Simulation summary

CaIrO3-type MgSiO3, substitutional Cr impurity at the Mg site (CrMg), 1 in 12
functional: DFT-HSE06
energy of substitution: 2.60 eV

Cu2PSe4 [I-42m], substitutional S impurity at the Se site (SSe), 1 in 20
functional: DFT-PBEsol
energy of substitution: -0.30 eV